DFT results

* gas-phase dissociative ionization e⁻ + MoCl3(NMe2) → MoCl2(NMe2)⁺ + Cl + 2 e⁻: ωB97M-V//ωB97X-D3(BJ) (remark: not checked against measurements) 0 K thermochemical threshold energy 11.11 eV
* the reaction MoO2I* → MoOI* + O* on Mo(110) precovered with 6.2 O per nm², 1.12 nm² cell: RPBE//rev-vdW-DF2 (remark: the layer rearranges into a higher form than its reference, and a lower one may exist; the clean surface's value is doubtful) difference in gas-referenced transition-state energy between the covered and clean surfaces (covered − clean) 1.72 eV